Computed values

adsorbed MoO2I2 on Mo(110) with preadsorbed B at 23.2 atoms/nm², 1.12 nm² cell by optB88-vdW//rev-vdW-DF2 (remark: the same calculation in rev-vdW-DF2 missed its lab check on clean surfaces; it may split as it lands; it binds differently on the clean surface) => E_ads − E_ads(clean surface), positive if weaker 4.42 eV